Simulation summary

Formula  Symmetry  System  Method  Result
In₃Al₂PSb₄  #160  +3% biaxial strain in the (0001) plane, other dimensions held  DFT-r2SCAN  average nearest-neighbor distance ⟨dNN⟩ 2.690 angstrom; d_min(P–first shell) 2.379 angstrom; distance from P to its farthest first-shell neighbor 2.738 angstrom
La₃Ga₂  #139  +3% biaxial strain in the (001) plane, other dimensions held  DFT-r2SCAN  average nearest-neighbor distance ⟨dNN⟩ 3.265 angstrom; d_min(La–first shell) 3.235 angstrom; distance from La to its farthest first-shell neighbor 4.163 angstrom